Calculated properties

Task: estimate the r2SCAN result for CoCuSn4 [R-3m].
Answer: energy of formation 0.06 eV per atom

Task: estimate the HSE06+D3(BJ) result for NbSn3S8 [P2/m] (remark: doubtful: it includes the strain energy of another functional's geometry).
Answer: energy of formation -0.70 eV per atom

Task: estimate the SG4 result for MgCd₄Te₅ [R3m] (remark: doubtful: it includes the strain energy of another functional's geometry).
Answer: energy of formation -0.41 eV per atom

Q: What does PET-OMAD-S (machine-learned potential) give for Al₅AsTe₂Se₂ [Immm]?
A: The energy of formation is -0.33 eV per atom.